DFT results

| Crystal | Case | Theory | Remark | Segregation energy from the film's middle (negative if favorable) [eV per Ti] |
|---|---|---|---|---|
| unsupported 6-cation-layer (001) slab cleaved from ferroelectric o-ZrO$_2$ (Pca21) | polar axis [001], (1×2) slab, 2 OH⁻/H⁺ adsorbed on the positive/negative faces and 1 Zr-site Ti per 53 Å² cell, dopants in the first cation layer of the negatively polarized face | r2SCAN on r2SCAN+rVV10 geometries | the same calculation in r2SCAN+rVV10 missed its lab check | -0.594 |